Calculated properties

compound, space group, case, theory, Li migration energy Em (vacancy mechanism) [eV]
LiCrGeO4, Pmc21, "ion: Li, by: vacancy, directions: 1", "r2SCAN+U (on a learned potential's structures, which DFT didn't relax again where its forces were small, with any size correction from that potential's own relaxations)", 0.19
H3LiMg, #161, "ion: Li, by: vacancy, directions: 1", "r2SCAN (on a learned potential's structures, which DFT didn't relax again where its forces were small, with any size correction from that potential's own relaxations)", 0.81